Simulation summary

## NiCo3Sn6Te6 (space group R-3)
DFT-r2SCAN results
crystallographic density Dx: 7.30 g/cc
formation energy ΔEcp relative to the most competing phases: 39 meV/atom
E_coh: 3.44 eV atom⁻¹
density of states at the Fermi level: 0.29 per eV per atom

## BaCu2P4 (space group Fddd)
DFT-r2SCAN results
shear modulus G: 46 GPa
tensile modulus: 116 GPa